{"formula": "monoclinic AuGeAs2", "sg": "C2/m", "xc": "HSE06", "formation energy [eV/atom]": 0.1}
{"formula": "TaAu6Al", "sg": "P4/mmm", "xc": "TM", "formation energy [eV/atom]": 0.0}
{"formula": "Heusler MnRu2Sn", "xc": "SevenNet-0 (machine-learned potential)", "remark": "not the ground state", "formation energy [eV/atom]": -0.1}
{"formula": "hexagonal NaBeBi", "sg": "P63/mmc", "xc": "PBEsol", "formation energy [eV/atom]": 0.0}
{"formula": "tetragonal RbKO", "sg": "P42/mmc", "xc": "MS-B86bl", "formation energy [eV/atom]": -0.8}
{"formula": "TiNbMoRu", "sg": "F-43m", "xc": "PBEsol", "formation energy [eV/atom]": -0.4}
{"formula": "triclinic Mg3Hf5ZrIn3", "sg": "P-1", "xc": "LDA", "remark": "doubtful: it includes the strain energy of another functional's geometry", "formation energy [eV/atom]": -0.1}
{"formula": "rhombohedral ordered Rb2Se0.5Te0.5", "sg": "R-3m", "xc": "AM05", "remark": "doubtful: it includes the strain energy of another functional's geometry", "formation energy [eV/atom]": -1.0}